formula & space group & theory & remark & result \\
\hline
HfLi & P4/nmm & r2SCAN+SOC & - & N(E) within ~0.2 eV of E_F 0.534 states/eV per atom \\
BaRh2Si & R-3m & r²SCAN & doubtful: two programs disagree under PBEsol & unit-cell parameter c 17.43 angstrom \\